DFT results

Ce-doped monoclinic ZrO2 (P21/c, 12.5% of cation sites) with the dopants successively filling adjacent cation planes perpendicular to the a axis of the polar phase, no external stress, supercell composition Zr28Ce4O64; DFT-LDA; ⟨ε^S⟩, static relative permittivity: 21.1; lowest eigenvalue of the clamped static dielectric tensor: 17.5; intermediate principal value of the clamped static dielectric tensor: 21.8; largest principal static dielectric constant at fixed strain: 23.9
luzonite Ga0.75Al0.25As [P-43m], Er replacing Al (Er_Al), atomically ordered alloy; r2SCAN meta-GGA; net atomic charge of Er from Bader analysis, defect charge state 0: 1.71 e
a-InGaZnO4 obtained at a quenching rate of 3 K ps⁻¹, O atom (bonded to 1 In, 1 Ga and 2 Zn at 1.85 to 2.25 Å), pristine, quenched model 6; r2SCAN with semicore states (remark: such values missed their lab check; a learned potential made the glass); C_Q(¹⁷O): 2.57 MHz
rock-salt PbS, Pd replacing Pb (Pd_Pb), chemical potentials referenced to the elemental phases; rev-vdW-DF2 with HSE06 band edges (remark: not checked against measurements); defect formation energy E^f for a mid-gap Fermi level: 1.49 eV; lowest-formation-energy charge state at midgap: -2 e
cubic diamond (C), substitutional Pd atom (Pd_C), charge 0, spin 1, about C3v symmetry, nucleus: Pd with 7 C at 1.85 to 2.50 Å, part of the defect and with the most spin; DD-PBE0 on HSE06 geometries (remark: transition-metal guests' couplings missed their lab check; the orbital term is left out, and may be large); ¹⁰⁵Pd axial hyperfine constant b (with A∥ = a + 2b): 29.1 MHz
*Al(CH3)2ClF → *Al(CH3)2Cl + *F on the Al/Ru-terminated RuAl(110) facet; RPBE//rev-vdW-DF2 (remark: an adsorbate has partly split; only an estimate, as no saddle converged); barrier height from the adsorbed reactant to the transition state: 0.60 eV
(0001) face of beta-Si3N4 carrying 6.0 NH2 sites and 6.0 NH sites per nm², band of the Si-N stretch of NH2 bonded to Si (3 modes per cell) at the reacting site before the step N-H* + RuCp2 → N-Ru(C5H5)* + CpH, 1.5 nm² per periodic cell; r2SCAN+rVV10 (remark: not checked against measurements); IR intensity per cell with the field normal to the surface: 71 km/mol
aqueous-phase Ti–O bond scission in the TiO2 cluster model Ti(OH)3-OTi(OH)3 by CH3COOH, 1 M etchant, 3 more waters treated explicitly, bond from the metal to the incoming group forms first; PBE0-D3(BJ)/SMD//B3LYP-D4 (remark: this method missed its lab check; no saddle was found, so a constrained structure stands in for it; includes the metal's uptake of water; the metal may hold too few waters; forms with a further bridge, which can be much lower, were left out); ΔG(TS3, Ti–O cleavage) vs. separated reactants at 25 °C: 27.1 kJ mol⁻¹